P63/mmc WSe2(0001) on Pnma K2SO4(100) / r2SCAN+rVV10 with HSE06 band edges / valence offset (film less substrate) 1.40 eV / conduction offset (film less substrate) -4.77 eV